DFT results

Q: What does r2SCAN give for ScRh4PdGa2 (space group P4/mmm)?
A: The resistivity times mean free path along worst axis is 22.3 ×10⁻¹⁶ Ω m² and the spin polarisation of current is -7 %.

Q: What does r²SCAN+U give for CuO$_{6}$Pt$_{2}$Rh (space group No. 65)?
A: The reflectance (450 nm) is 37 %, the reflectance (550 nm) is 30 %, the reflectance (633 nm) is 31 % and the reflectance (650 nm) is 31 %.

Q: What does r2SCAN give for AuFe$_{2}$NNi (space group No. 123)?
A: The electrons per atom (filled shells, N 2p) is 4.4 and the band centre from the Fermi level (filled shells, N 2p) is -6.36 eV.

Q: What does r²SCAN+rVV10 give for BaLaAg2Sb2 (space group P-3m1)?
A: The permittivity at 633 nm (ε1) is 15 and the permittivity at 633 nm (ε2) is 19.